Calculated properties

Compound; Symmetry; Case; measured; Functional; Remark; Result
TaReS3Te; P3m1, No. 156; -; -; HSE06+D3(BJ); -; magnetic moment per atom 0.10 Bohr magnetons per atom
Sr2SeH2; I4/mmm, No. 139; -; -; PBEsol; -; "frequency of the lowest Γ-point optical mode (negative values denote imaginary frequencies) 99.43 cm-1; average high-frequency dielectric constant 5.237; polarization-averaged long-wavelength refractive index 2.288; birefringence Δn (n_e − n_o) 0.019"
Sc2Se; P-3m1, No. 164; -; -; r²SCAN; -; "ρλ perpendicular to the c-axis 16.40 10⁻¹⁶ Ω m²; product of resistivity and electron mean free path along the c direction 16.47 10⁻¹⁶ Ω m²"
ordered LaIn0.5Al0.5; P4/mmm, No. 123; -; -; r²SCAN; -; ΔH_f -0.51 eV/atom
NaPVO4; I-4, No. 82; -; -; PBEsol; without LO-TO splitting; maximum zone-center phonon frequency (no LO-TO splitting) 967 cm-1
chalcopyrite ZnSiAs2; -; under 2 GPa; ZnSiAs2 (chalcopyrite, I-42d) at ambient pressure: a = 5.61, c = 10.88 Å (298 K), density = 4.7 g/cm³; r²SCAN; -; "unit cell dimension a 5.560 Å; c 10.84 Å; ρ_calc 4.823 g/cm3; ⟨d_NN⟩ 2.368 Å"
ordered Mg0.25Hg0.75S0.5Se0.25Te0.25; Cm, No. 8; -; -; HISS; -; "directionally averaged hole effective mass (harmonic mean) 0.238 m_0; mixing enthalpy with respect to Cm Hg4S2SeTe and Cm Mg4S2SeTe 10.73 meV/atom"
ordered PbSbO2Br0.5Cl0.5; Amm2, No. 38; uniaxial strain ∥ [001]: -1.6%; -; r²SCAN; without LO-TO splitting; maximum zone-center phonon frequency (no LO-TO splitting) 568 cm-1
TaMo6; R-3m, No. 166; -; -; PET-OMat-S (machine-learned potential); without LO-TO splitting; maximum zone-center phonon frequency (no LO-TO splitting) 222 cm-1
ordered Cd0.5Hg0.5S; Pmc2_1, No. 26; -; -; r²SCAN; -; ΔH_f -0.52 eV/atom
ordered In0.5Ga0.25Al0.25P; I-4, No. 82; -; -; PBEsol; -; average volume per atom 22.6 Å3/atom
Mg3RhGa2; Immm; -1% uniaxial strain along [100]; -; MACE-MPA-0 (machine-learned potential); doubtful: it relaxed to a cell whose proportions differ from the given one's by over 8%; average volume per atom 18.3 Å3/atom
CuAsSe; P-3m1; -; -; LDA; without LO-TO splitting; maximum zone-center phonon frequency (no LO-TO splitting) 272 cm-1
TiIrRhPb; I-4m2, No. 119; -; -; PBEsol; -; average volume per atom 16.0 Å3/atom
BaSr2S3; Immm, No. 71; -; -; r²SCAN; -; electron band mass 0.51 m_0
ZnLi3; Pm-3m; -; -; PBEsol; -; frequency of the lowest Γ-point optical mode (negative values denote imaginary frequencies) 183.8 cm-1
Gd2AsN; P4/mmm; -; -; r²SCAN; without LO-TO splitting; maximum zone-center phonon frequency (no LO-TO splitting) 240 cm-1
orthorhombic BaSiO3; -; -; -; r²SCAN; without LO-TO splitting; maximum zone-center phonon frequency (no LO-TO splitting) 1037 cm-1
KRuF6; P312, No. 149; -; -; DD-RSH-CAM; -; computed E_gap 9.34 eV
Ni6Cu2C; Fm-3m, No. 225; -; -; HSE06; -; ΔH_f 0.11 eV/atom
MgGeO3 ilmenite; -; uniaxial strain ∥ [0001]: -1%; -; rigid-ion Morse (force field); -; "ΔE vs. the undeformed cell 0.855 meV/atom; tension-positive uniaxial stress -2.780 GPa"
orthorhombic MgSiN2; -; (001) plane strained biaxially by -0.8%; -; PET-OMAD-S (machine-learned potential); -; average volume per atom 10.6 Å3/atom
Cd2HgS2Te; Imm2, No. 44; -; -; LDA; -; average volume per atom 26.5 Å3/atom
SrH2PbO2BrCl; Cm; -; -; HSE03; -; "transverse wave speed c_T in a polycrystalline solid 1.512 km s⁻¹; Θ_D (elastic) 187.7 K"